Simulation summary

## Sc2H3F3 (space group #155), Cl on the F site, 1 in every 12 substituted
SevenNet-l3i5 (machine-learned potential) results
substitution energy: 2.61 eV

## HfTiC (space group #65), Ag on the Ti site, 1 in every 8 substituted
PBEsol results
substitution energy: 2.76 eV

## TiO2 (space group #141), Al on the Ti site, +2.4% (001) epitaxial strain, dopant fraction 1/8
SevenNet-0+D3(BJ) (machine-learned potential) results
substitution energy: 0.97 eV

## Ge3Si3C2 (space group R3m), Ga substituting for Si (next to 3 C and 1 Si), 1 in 12
PW91 results
remark: doubtful: it includes the strain energy of another functional's geometry
substitution energy: -0.70 eV

## alpha-LiAlO2 (space group #166), Pb on the Al site, +1% biaxial strain in the (0001) plane (cubic {111}), 1 in 13 substituted
PBEsol+D3(BJ) results
remark: doubtful: it includes the strain energy of another functional's geometry
substitution energy: 8.94 eV

## Na4HgP2 (space group #166), Se on the P site, 1 in every 8 substituted
r2SCAN results
substitution energy: -0.62 eV

## zinc-blende GaSb (space group F-43m), Hg substituting for Ga, 1 in 16
PBE+D3(BJ) results
remark: doubtful: it includes the strain energy of another functional's geometry
substitution energy: 0.76 eV

## GaAl3PAs3 (space group R3m), Zn substituting for Ga, 1 in 4
PBEsol results
remark: doubtful: it includes the strain energy of another functional's geometry
substitution energy: 0.94 eV

## InGaN2 (space group R3m), Se substituting for N (next to 1 Ga and 3 In), 1 in 14
MACE-MPA-0 (machine-learned potential) results
substitution energy: 1.23 eV

## C15 TaV2 (space group Fd-3m), Mo substituting for Ta, 1 in 8
PBEsol results
substitution energy: 0.08 eV

## ordered Ba0.75Sr0.25S (space group #221), La on the Sr site, 1 in every 4 substituted
revPBE results
remark: doubtful
substitution energy: 0.90 eV

## Ga3Al2P3As2 (space group #8), Ge on the Al site (next to 1 As and 3 P), 1 in every 6 substituted
r2SCAN results
substitution energy: 2.36 eV

## CdZnSSe (space group P3m1), Cl substituting for Se, 1 in 9
PBEsol+D3(BJ) results
remark: doubtful: it includes the strain energy of another functional's geometry
substitution energy: 0.25 eV

## LuYO3 (space group #156), Ba on the Lu site, +1% (0001) epitaxial strain, dopant fraction 1/6
PBEsol results
substitution energy: 5.80 eV

## chalcopyrite AgGaS2, Na on the Ag site, 1 in every 8 substituted
LDA results
substitution energy: -1.60 eV

## CaF2-type NiSi2, Co on the Ni site, 1 in every 8 substituted
vdW-DF2 results
remark: doubtful: it includes the strain energy of another functional's geometry
substitution energy: -0.39 eV

## Nb2WMoS8 (space group #25), In on the Nb site (site 2 of 2), 1 in every 4 substituted
rev-vdW-DF2 results
substitution energy: 4.42 eV

## In6P5As (space group #21), Zn on the In site (next to 1 As and 3 P), 1 in every 12 substituted
r²SCAN+D3(BJ)-ATM results
substitution energy: 0.84 eV

## WMo3Se2Te6 (space group #44), P on the Se site, 1 in every 4 substituted
rVV10 results
substitution energy: 0.91 eV

## AlInGa2S6 (space group #146), Zn on the Ga site (site 1 of 2), 1 in every 6 substituted
LDA results
remark: doubtful: it includes the strain energy of another functional's geometry
substitution energy: 1.12 eV

## NbMoCo6 (space group P-6m2), Au substituting for Co (site 2 of 2), 1 in 18
r2SCAN results
remark: doubtful: the cells may be in different spin or electronic states, so their differences needn't come from the stated change
substitution energy: -0.14 eV

## PbSiC2 (space group #156), Ga on the Si site (site 2 of 3), 1 in every 9 substituted
SCAN results
remark: doubtful: it includes the strain energy of another functional's geometry
substitution energy: 0.91 eV

## cubic perovskite SrSiO3, Sb on the Si site, 1 in every 8 substituted
r2SCAN results
remark: doubtful
substitution energy: 5.61 eV

## Hf3TiC2N2 (space group P4mm), S substituting for N (next to 2 Hf and 4 Ti), 1 in 8
r2SCAN results
substitution energy: 1.21 eV